DFT results

Ca2PdH4 in I4/mmm by PET-MAD-S 1.6 (machine-learned potential) => softest optical mode frequency at q = 0 (negative if unstable) 119.2 cm^-1
YAuInGa4 in P4/mmm by SevenNet-0 (machine-learned potential) => softest optical mode frequency at q = 0 (negative if unstable) 23.74 cm^-1
CaY2Cu2Au in I4mm by DFT-PBEsol => softest optical mode frequency at q = 0 (negative if unstable) 32.65 cm^-1
CdPdAu6 in I4/mmm by PET-MAD-S 1.6 (machine-learned potential) => softest optical mode frequency at q = 0 (negative if unstable) 52.33 cm^-1
TaAuAl in P6_3/mmc by DFT (LDA) => softest optical mode frequency at q = 0 (negative if unstable) 67.91 cm^-1
PtAg3 in Pm-3m, +2% uniaxial strain along [001], other dimensions held by EAM (force field) => softest optical mode frequency at q = 0 (negative if unstable) 90.52 cm^-1
HfTe2 in P6_3mc, at 6 GPa by rVV10 => softest optical mode frequency at q = 0 (negative if unstable) 29.22 cm^-1
PbSnTe2 in R3m by optB88-vdW => softest optical mode frequency at q = 0 (negative if unstable) 44.31 cm^-1
AlB2-type ScB2 in P6/mmm by DFT-HSE06 => softest optical mode frequency at q = 0 (negative if unstable) 426.1 cm^-1
CaCu4Sn in F-43m by DFT-PBEsol => softest optical mode frequency at q = 0 (negative if unstable) 100.8 cm^-1
Ca3N2 in P6_3/mmc by PET-OMAD-S (machine-learned potential) => softest optical mode frequency at q = 0 (negative if unstable) 87.05 cm^-1
Si2CN4 in Aea2 by DFT-r2SCAN => softest optical mode frequency at q = 0 (negative if unstable) 98.92 cm^-1, direction-averaged optical dielectric constant 3.342, polarization-averaged long-wavelength refractive index 1.828